isolated Ni adatom on an unsupported 1T-HfS2 monolayer by HSE06 → equilibrium charge state at midgap 1 e, most positive stable charge state 2 e, minimum stable defect charge q_min 0.00 e
substitutional O on the B site next to V_N in suspended monolayer h-BN by rev-vdW-DF2 → equilibrium charge state at midgap 0.00 e
lead atom replacing sulfur in a free-standing 2H-MoS2 monolayer by HSE06 → equilibrium charge state at midgap 0.00 e, most positive stable charge state 1 e, minimum stable defect charge q_min -1 e
an adatom of Au on free-standing monolayer 2H-WTe2 by r2SCAN+rVV10 (remark: a further charge may be stable) → equilibrium charge state at midgap 0.00 e
Se-site Cl in free-standing 1T-SnSe2 single layer by r2SCAN+rVV10 → equilibrium charge state at midgap 1 e
(W_MoV_Te) pair in suspended monolayer 2H-MoTe2 by r2SCAN+rVV10 → equilibrium charge state at midgap 0.00 e
Se vacancy filled by CO in a freestanding 2H-MoSe2 monolayer by HSE06 → equilibrium charge state at midgap 0.00 e, most positive stable charge state 0.00 e, minimum stable defect charge q_min -1 e
N_Se defect in freestanding single-layer 2H-WSe2 at +4% biaxial strain by r2SCAN+rVV10 → equilibrium charge state at midgap 0.00 e
Zn_Ga point defect in suspended monolayer GaSe by r2SCAN+rVV10 → equilibrium charge state at midgap -1 e
carbon atom replacing sulfur in a free-standing 2H-WS2 monolayer by r2SCAN+rVV10 → equilibrium charge state at midgap 0.00 e
vacancy of Se beside a vacancy of Se across the layer in free-standing monolayer GeSe (puckered) by dielectric-dependent range-separated hybrid r2SCAN (remark: a charge is only barely stable) → equilibrium charge state at midgap 0.00 e, most positive stable charge state 1 e, minimum stable defect charge q_min -2 e
free-standing phosphorene monolayer with S at one P site by r2SCAN+rVV10 → equilibrium charge state at midgap 0.00 e
isolated Al adatom on an unsupported 1T-PtSe2 monolayer by HSE06 → equilibrium charge state at midgap 0.00 e, most positive stable charge state 1 e, minimum stable defect charge q_min -1 e
Au adatom at the S surface of suspended single-layer Janus 2H-WSSe by dielectric-dependent range-separated hybrid r2SCAN → equilibrium charge state at midgap 0.00 e, most positive stable charge state 1 e, minimum stable defect charge q_min -1 e
Se-site C in free-standing 1T-ZrSe2 single layer by rev-vdW-DF2 → equilibrium charge state at midgap -1 e
O adatom on a freestanding WSi2N4 monolayer by r2SCAN+rVV10 → equilibrium charge state at midgap -1 e
Ge vacancy in free-standing puckered monolayer GeS by dielectric-dependent range-separated hybrid r2SCAN → equilibrium charge state at midgap 0.00 e, most positive stable charge state 1 e, minimum stable defect charge q_min -2 e
In_Si point defect in suspended monolayer MoSi2N4 by r2SCAN+rVV10 → equilibrium charge state at midgap -1 e
substitutional N at an inner S site in a freestanding TiS3 monolayer by dielectric-dependent range-separated hybrid r2SCAN → equilibrium charge state at midgap 0.00 e, most positive stable charge state 1 e, minimum stable defect charge q_min -1 e